[transition-state theory on r²SCAN+rVV10] O-terminated TiN(111) with 1 ML O on the sites of the next N layer and H on 1/3 of the O atoms, (1-ethyl-1,4-cyclohexadiene)(ethylbenzene)ruthenium adsorbed, 0.93 nm² slab cell, gas phase at 10 Pa (remark: not checked against measurements; crowded by its periodic images): common logarithm of the fraction of sites occupied by the intact molecule at equilibrium at 250 °C, disregarding reactions = -2.0
[transition-state theory on rev-vdW-DF2//r²SCAN+rVV10] wurtzite CoO(0001) with 5.7 bridging OH per nm² (a model of cobalt's native oxide), carrying the product of RuCp2 → C10H9Ru* + H* (by C-H scission, and then H2O leaves to the gas, taking the surface's OH with it), H2 adsorbed, 1.40 nm² slab cell, gas phase at 10 Pa (remark: not checked against measurements; the precursor's own reaction is doubtful; this method nearly closes the oxide's gap): common logarithm of the fraction of sites occupied by the intact molecule at equilibrium at 250 °C, disregarding reactions = -8.1
[transition-state theory on HSE06-D3(BJ)//r²SCAN+rVV10] aminated monoclinic HfO2(001), with 3.8 bridging NH2 and 3.8 bridging OH per nm², tetrakis(dimethylamido)hafnium adsorbed, 1.06 nm² cell, gas at 10 Pa (remark: not checked against measurements; crowded by its periodic images; the slab has a lower form): common logarithm of the fraction of sites occupied by the intact molecule at equilibrium at 250 °C, disregarding reactions = -5.1
[transition-state theory on r²SCAN+rVV10] bare ruthenium(0001), bis(cyclopentadienyl)cobalt adsorbed on a full inhibitor layer of (dimethylamino)trimethylsilane (bound by SiMe3(NMe2) → SiC5H14N* + ½ H2; 1.9 per nm²), 1.57 nm² slab cell, gas phase at 10 Pa (remark: not checked against measurements; with estimated vibrations): common logarithm of the fraction of sites occupied by the intact molecule at equilibrium at 250 °C, disregarding reactions = -7.2
[transition-state theory on rev-vdW-DF2//r²SCAN+rVV10] bare copper(111), Si(NCO)4 adsorbed on a full inhibitor layer of butanethiol (bound by BuSH → C4H9S* + ½ H2; 6.1 per nm²), less one molecule per cell,, 1.48 nm² slab cell, gas phase at 10 Pa (remark: not checked against measurements; with estimated vibrations): common logarithm of the fraction of sites occupied by the intact molecule at equilibrium at 250 °C, disregarding reactions = -8.9
[transition-state theory on rev-vdW-DF2//r²SCAN+rVV10] amorphous SiO₂ surface with an OH density of 4.1 nm⁻², SiH2I2 adsorbed on a full inhibitor layer of (dimethylamino)trimethylsilane (bound by SiMe3(NMe2) + H* → SiC3H9* + C2H7N; 2.8 per nm²), 1.45 nm² slab cell, gas phase at 10 Pa (remark: not checked against measurements; one patch of a glass that a learned potential made; the slab has a lower form; with estimated vibrations): common logarithm of the fraction of sites occupied by the intact molecule at equilibrium at 400 °C, disregarding reactions = -11.0
[transition-state theory on optB88-vdW//r²SCAN+rVV10] bare tungsten(110), WF6 adsorbed on a full inhibitor layer of butanethiol (bound by BuSH → C4H9S* + ½ H2; 6.1 per nm²), 1.48 nm² slab cell, gas phase at 10 Pa (remark: not checked against measurements; the adsorbed precursor is ionized, so this holds only at about one per cell; with estimated vibrations): common logarithm of the fraction of sites occupied by the intact molecule at equilibrium at 400 °C, disregarding reactions = -5.5
[transition-state theory on HSE06-D3(BJ)//r²SCAN+rVV10] a-Al₂O₃ with 7.2 F/nm², bis(ethylcyclopentadienyl)ruthenium adsorbed on a full inhibitor layer of (dimethylamino)trimethylsilane (bound by SiMe3(NMe2) → SiMe3(NMe2)*; 0.9 per nm²), 1.11 nm² slab cell, gas phase at 10 Pa (remark: not checked against measurements; crowded by its periodic images; one patch of a glass that a learned potential made; the slab has a lower form; with estimated vibrations): common logarithm of the fraction of sites occupied by the intact molecule at equilibrium at 250 °C, disregarding reactions = -3.9